Calculated properties

ScCo3B2 (space group P6/mmm) by MACE-MPA-0 (machine-learned potential) (remark: without LO-TO splitting) => highest optical phonon frequency at Γ 700 cm-1